Simulation summary

## cubic Mn₇CdO₁₂, Cd_Mn× center (6-fold site), supercell size: 40 atoms
r2SCAN+rVV10 results
density of states within about 0.4 eV of the Fermi level: 0.115 states/eV per atom
spin polarisation near the Fermi level: 99.97 %
net spin moment of the cell: 49 μB
largest spin moment on one atom: 3.476 μB

## YScAsTe(112̄0) surface [R3m, #160], slab thickness = 6.0 Å
HSEsol results
computed band gap: 0.00 eV

## Y2PtCu4Ga3 [P-4m2], neutral Ga-on-Y antisite, 30-atom cell
DFT-r2SCAN results
density of states within about 0.4 eV of the Fermi level: 0.449 states/eV per atom

## MgAu₃Cu [C2/c, #15], V_Mg× center, supercell size: 30 atoms
DFT-HSE06 results
density of states within about 0.4 eV of the Fermi level: 0.252 states/eV per atom

## Mg₂FeGa₃(101̄0) surface [P6₃/mmc, #194], slab thickness = 9.0 Å
DFT-HSE06 results
density of states within about 0.2 eV of the Fermi level: 0.209 states/eV per atom
spin polarisation near the Fermi level: 27.07 %
largest spin moment on one atom: 2.863 μB

## NaH [Fm-3m], (001) surface, 14.3 Å film
DFT-r2SCAN results
remark: doubtful
distance between the film's outermost nuclei: 11.93 Å
shortest distance between two atoms: 2.360 Å

## V4AuC3 [P63/mmc], Ga substituting for Au, 16.7% Ga
DFT-r2SCAN results
density of states within about 0.4 eV of the Fermi level: 0.575 states/eV per atom

## MgZn2SSe2 [I-4m2]
r2SCAN-L results
mean electron mass: 0.18 electron masses

## GeS₂ (germanium disulphide) [I4̄2d, #122]
DFT-HSE06 results
computed widest gap near the Fermi level: 3.702 eV
computed gap between filled and empty levels: 3.702 eV
observed: GeS2 (phase not stated): band gap 3.4 eV

## PbTe3 [P4/nmm], P substituting for Te (next to 6 Te), 1 in 24
vdW-DF results
remark: doubtful: it includes the strain energy of another functional's geometry
substitution energy: 0.95 eV

## YAlGe [I4/mmm, #139], V_Y× center, supercell size: 30 atoms, reference: pure elements
DFT (LDA) results
remark: doubtful: it includes the strain energy of another functional's geometry
defect formation energy: 3.24 eV

## CrCo2Ge [Fm-3m], (110) surface, 8.0 Å film
DFT-r2SCAN results
net moment: 1.01 μB per atom